high quartz (silica) by MACE-MPA-0 (machine-learned potential) => relative energy E_rel (reference: P1 structure) -27.11 meV per atom